Computed values

Within PBEsol + non-self-consistent spin-orbit coupling on rescaled r2SCAN geometries, a freestanding 3.08 nm (10-10) film of molybdenum phosphide [P-6m2] ([1-210] transport at 300 K, 22 atomic planes, top and bottom surfaces differ, upper one terminated by P) (remark: not checked against measurements) is found to have a ballistic electrical conductance per unit transverse length of 21.4 G₀/nm, a ballistic conductance per unit cross-sectional area of 0.543 ×10¹⁵ S/m², a conductance per unit cross section relative to bulk in the ballistic limit of 0.865 and an electrical conductivity normalized to the bulk value for the same constant relaxation time of 0.704.
Within PBEsol on rescaled r2SCAN geometries, a free-standing 0.67 nm thick (111) film of Ir [Fm-3m] (3 atomic layers, with 7.8 F atoms/nm² adsorbed in an ordered layer on the top face, 300 K, current along [1-21]) (remark: not checked against measurements) is found to have a width-normalized ballistic conductance at ΔE_F = -0.2 eV of 14.8 G₀/nm, a width-normalized ballistic conductance at ΔE_F = -0.1 eV of 14.7 G₀/nm, a width-normalized ballistic conductance at ΔE_F = +0.1 eV of 14.8 G₀/nm and a width-normalized ballistic conductance at ΔE_F = +0.2 eV of 14.9 G₀/nm.
A freestanding 1.78 nm (110) film of molybdenum [Im-3m] (slab of 8 atomic layers, ordered F adlayer (7.1 atoms/nm²) on the top surface, 300 K, transport along [1-1-1]) was studied in RPBE on rescaled r2SCAN geometries (remark: not checked against measurements), where its width-normalized ballistic conductance at ΔE_F = -0.2 eV equals 23.9 G₀/nm, its width-normalized ballistic conductance at ΔE_F = -0.1 eV equals 23.9 G₀/nm, its width-normalized ballistic conductance at ΔE_F = +0.1 eV equals 24.4 G₀/nm and its width-normalized ballistic conductance at ΔE_F = +0.2 eV equals 26.1 G₀/nm.
Within RPBE on rescaled r2SCAN geometries, a freestanding 0.8 nm (100) film of copper dialuminide [I4/mcm] (8-layer slab, Al-terminated on both sides, outermost Al–Al interlayer spacing 1.09 Å before relaxation, ordered F adlayer on the top surface at 3.5 atoms/nm², transport along [001] at 300 K) (remark: not checked against measurements) is found to have a ballistic electrical conductance per unit transverse length of 7.83 G₀/nm, a ballistic conductance per unit cross-sectional area of 0.744 ×10¹⁵ S/m², a conductance per unit cross section relative to bulk in the ballistic limit of 0.659, an electrical conductivity normalized to the bulk value for the same constant relaxation time of 0.524 and a ballistic conductance relative to the clean film along the same crystal direction of 0.937.